4H-SiC (P63mc), S on C's site, 4H polytype, charge +1, spin 1/2, on the hexagonal site of C, about Cs symmetry, nucleus: Si with 3 C at 1.84 Å and 1 S at 2.31 Å, with the most spin; DD-PBE0 on HSE06 geometries (remark: the isotropic part lacks core polarization); ²⁹Si isotropic hyperfine coupling constant: -47.1 MHz; anisotropic HF interaction constant b for ²⁹Si (defined by A∥ = a + 2b): -28.7 MHz